| formula | symmetry | case | theory | remark | E$_{vac}$ − E$_F$ [eV] | lab value |
|---|---|---|---|---|---|---|
| orthorhombic Ca$_2$Sn | - | (001) face, 19.2 Å film | PBE | - | 3.2 | - |
| Mn4Cu | R-3m | (10-11) surface, 4.2 Å film | PBE | doubtful | 4.4 | - |
| HfTa$_2$C$_3$ | #164 | (10$\bar{1}$0) face, 11.0 Å film | revPBE | - | 4.0 | - |
| Cr$_2$SbBr$_2$I | #25 | two-dimensional crystal, 1 layer | LDA | doubtful | 5.4 | - |
| AlV | #187 | (11$\bar{2}$0) face, 6.8 Å film | PBE | - | 4.0 | - |
| HfSn3Te4S4 | - | sheet | LDA | doubtful | 5.6 | - |
| Au | #225 | (111) face, 9.3 Å film | rSCAN | - | 5.3 | work function = 5.31 eV (fcc, (111) face) |
| ScAu$_3$ | #194 | (0001) face, 4.8 Å film | PBE | doubtful | 4.4 | - |
| FeCoNi | #44 | (010) face, 7.0 Å film | PBEsol | - | 4.7 | - |
| MgAg | R-3m | (10-10) surface, 6.1 Å film | PBEsol | - | 3.8 | - |
| PtAgCu$_2$ | #25 | (110) face, 4.4 Å film | r2SCAN | - | 5.0 | - |
| HfNb$_2$Zr$_3$C$_3$N$_3$ | #157 | (10$\bar{1}$0) face, 14.3 Å film | PBE | - | 3.5 | - |
| Cu3Au-type TiZn$_3$ | - | (111) face, 6.7 Å film | PBEsol | - | 4.0 | - |
| In | #229 | (111) face, 4.3 Å film | PBEsol | - | 4.0 | In (I4/mmm): work function = 4.09 eV (polycrystal, photoelectric effect) |
| CoNiCu | #156 | (11$\bar{2}$0) face, 6.2 Å film | RPBE | - | 4.0 | - |
| KFe$_2$As$_2$ | #139 | (101) face, 7.1 Å film | PBE | - | 3.9 | - |